Computed values

Au2Cd3 (R-3m, #166) was studied in DFT (PBEsol), where its D(E) averaged from about 0.2 eV below to about 0.2 eV above EF equals 0.295 states/eV per atom. β-Ge3N4 (at 10 GPa) was studied in HSE06 hybrid DFT, where its calculated band gap Eg equals 4.3 eV. Within r2SCAN meta-GGA, SrCaMgSe3 (C2/c, #15) is found to have an average distance from Ca to its 6 nearest neighbors of 2.973 Å and an average distance from Sr to its 6 nearest neighbors of 3.042 Å. Within HSE06 hybrid DFT, CsVOBrCl3 (P1, #1) (+2% biaxial strain in the (100) plane, other dimensions held) is found to have a calculated band gap Eg of 2.2 eV. Ta3Mo3Pt2 (R32, #155) was studied in OFR2, where its average volume per atom equals 16 A^3/atom. CuInAl3GaO8 (R3m) (-1.5% biaxial strain in the (0001) plane, other dimensions held) was studied in HSE06 hybrid DFT, where its mean nearest-neighbour (NN) spacing equals 1.914 Å, its smallest first-neighbour distance of oxygen equals 1.875 Å and its distance from O to its farthest first-shell neighbor equals 2.024 Å. BaCaZnBi2 (Cmc21) (+1.5% biaxial strain in the (001) plane, other dimensions held) was studied in PET-OMAD-S+D3(BJ) (machine-learned potential), where its E_strained − E_unstrained equals 4.947 meV atom⁻¹ and its average in-plane stress (σxx + σyy)/2 (tensile > 0) equals 1.657 GPa. Within PET-OMAD-S (machine-learned potential), AgZnVS4 (I-4, #82) is found to have an average volume per atom of 22 A^3/atom. FeSi (Pm-3m, #221) (+2% biaxial strain in the (111) plane, other dimensions held) was studied in HSE06 hybrid DFT, where its calculated band gap Eg equals 0.0 eV. When unstrained FeSi (B20 (ε), P213) is measured, the band gap is 0.05 eV. SiC (C2/m, #12) (-3.6% uniaxial strain along [100]) was studied in GFN1-xTB (tight binding), where its E_strained − E_unstrained equals 16.74 meV atom⁻¹ and its uniaxial stress (tension positive) equals -12.89 GPa. WTiZr2S8 (C2/m) was studied in r2SCAN meta-GGA, where its average volume per atom equals 21 A^3/atom. Nb2Al (I4/mmm, #139) was studied in rev-vdW-DF2, where its softest optical mode frequency at q = 0 (negative if unstable) equals 177.5 cm-1.